Simulation summary

Ni2ZrSb (P6_3/mmc, No. 194)
functional: r2SCAN+rVV10
near-Fermi-level density of states (DOS, window half-width ≈ 0.2 eV): 0.709 states/eV per atom

Ar (Fm-3m), at 4 GPa
functional: HSE06+D3
remark: doubtful
hole conductivity effective mass (directional harmonic mean): 1.643 m_0

ZnAu2SiS3Se (Cm, No. 8)
functional: DFT (r2SCAN)
avg. NN distance at the Zn site (3 neighbors): 2.361 Å

Ni2NpGe2 (I4/mmm, No. 139)
functional: hybrid DFT (HSE06)
magnetic moment: 0.00 μ_B/atom